Calculated properties

Within HISS, Mo<sub>3</sub>S<sub>4</sub>Se<sub>2</sub>TaTe<sub>2</sub> (Cm) (remark: doubtful: it includes the strain energy of another functional's geometry) is found to have a ΔE<sub>mix</sub> vs. Cm TaMo<sub>3</sub>Se<sub>6</sub>Te<sub>2</sub> and Cm TaMo<sub>3</sub>S<sub>6</sub>Te<sub>2</sub> of -7.630 meV atom⁻¹.